Calculated properties

| compound | space group | case | method | net atomic charge of Si from Bader analysis, far from the fault [e] | V_rel (far from the fault) [Å3] |
|---|---|---|---|---|---|
| tetragonal molybdenum disilicide (MoSi₂) | I4/mmm | Si substituting for Mo at the (110) stacking fault, with a shift of 1/4[1-11] | r²SCAN | -0.02 | 3.2 |